Simulation summary

Crystal & System & Theory & Remark & Result \\
\hline
reaction Ru(dmpd)2(g) + 28 N2O(g) → Ru(s) + 14 CO2(g) + 11 H2(g) + 28 N2(g) & dmpd: 2,4-dimethylpentadienyl & ωB97M(2) with measured sublimation enthalpies & the same calculation in ωB97M-V missed its lab check & heat of reaction at 298 K (ΔH) -81.88 eV \\
reactant complex of the gas-phase oxidative addition Ir(C2H4)(acac) + HCl → IrH(C2H4)(acac)Cl & singlet; acac: acetylacetonate & PW6B95-D3(BJ)//ωB97X-D3(BJ) & not checked against measurements & enthalpy minus the summed enthalpies of the isolated reactants, all at 298 K -88.8 kJ/mol \\
4-atom Rh cluster on θ-TaN(0001) with a full layer of NH in the sites of the next N & non-reacted adsorption configuration & r²SCAN+rVV10 & this method missed its lab check; a lower flat form between the capping groups may have been missed; rests on an intact structure that is metastable against reacting with the surface; the program warned about an electronic state; the slab's magnetism may be an artefact; an idealized termination & energy of the heaped or upright form less the flat-lying form -1.70 eV \\
a-InGaZnO (In:Ga:Zn = 3:1:1) & O atom (bonded to 3 In; 1.73 Å from the defect) at interstitial H (charge -1; as a hydroxyl; nearest metals In at 2.4 Å, In at 2.5 Å, In at 2.9 Å, Ga at 2.9 Å and Ga at 3.3 Å) & HSE06 on r²SCAN geometries & such values missed their lab check; a learned potential made the glass; metals trap two of the electrons, and in HSE06 such forms are almost never as stable as charge +1; the sign means little, as η is near 1 & C_Q(¹⁷O) -1.54 MHz \\
a 5-layer stack of BN in Ab Bc Ab Ba Cb stacking & sites lettered from the bottom, anions in capitals & r²SCAN+rVV10 & - & lattice constant (fixed at the monolayer value) 2.498 Å \\
amorphous InGaZnO4 quenched at 270 K/ps & O atom (bonded to 3 In; to 3 In and 1 Zn without the defect; 3.18 Å from the defect) at interstitial H (charge -1; as a hydroxyl; nearest metals Ga at 2.5 Å, In at 2.7 Å, Zn at 3.0 Å, In at 3.4 Å and In at 3.5 Å) & r2SCAN & not checked against measurements; a learned potential made the glass; it may ionize in a larger cell; metals trap two of the electrons, and in HSE06 such forms are almost never as stable as charge +1; without the cell's charged background, about 0.2 eV higher per unit of positive charge; with the core hole its sign may differ & initial-state ΔBE(O 1s) vs. the O mean in the defect-free film -0.55 eV; initial-state chemical shift of the O 1s XPS binding energy from the same atom's defect-free value -0.85 eV \\
bimolecular gas-phase exchange RuOF4 + Al(CH3)3 → RuO(CH3)F3 + Al(CH3)2F & - & PBE0-D3(BJ)//ωB97X-D3(BJ) (ωB97X-V for some structures) & not checked against measurements & Δ‡H at 298 K (singlet PES, referenced to separated reactants) -32.9 kJ/mol \\
dissociation step *Mo(CO)2(NO) → *Mo(CO)(NO) + *CO on the (321) facet of Mo & - & rev-vdW-DF2 & this method puts whole depositions too far uphill & ΔE_rxn (species adsorbed separately) -0.04 eV \\
monoclinic HfO2(010) slab contacted on both sides by TiN(001), with a surplus of 3.7 O atoms nm⁻² & mean line of the regular N atoms inside the electrode in a stack & PBEsol ΔSCF on r²SCAN geometries & one small model of the interface & BE(N 1s) from the Fermi level after calibration against a single measured line 397.37 eV \\
B1 MgO & Se(O) defect & r²SCAN with HSE06 band edges & such peaks were too low in GaN & emission peak energy for radiative electron capture in charge state +1 4.39 eV \\
oxygen interstitial (O_i) in amorphous Ga-Zn oxide with Ga:Zn = 1:2 & site forming a peroxide in charge state 0, one O bonded to Ga (1.95 Å) and two Zn (2.07 and 2.25 Å), the other to two Zn (2.07 and 2.09 Å) & r2SCAN & a learned potential made the glass; not checked against measurements, and a related check on crystals missed; a single hole may be bound too weakly; one site in one model & (0/1−) defect level below the bottom of the conduction band 1.32 eV; (1−/2−) defect level below the bottom of the conduction band 1.14 eV; (0/1−) defect level above the top of the valence band 0.22 eV; (1−/2−) defect level above the top of the valence band 0.40 eV \\
five-coordinate site of GaF3(01-12) & reaction Ga* + 3 F* + 2 HCOOH(g) → Ga vacancy + GaF(HCOO)2(g) + 2 HF(g) at a top Ga atom (originally bonded to 5 F), simulation cell with a 2.01 nm² cross-section parallel to the surface & rev-vdW-DF2//r²SCAN+rVV10 & r2SCAN+rVV10 missed its lab check on which materials etch & overall reaction energy per removed atom 3.26 eV \\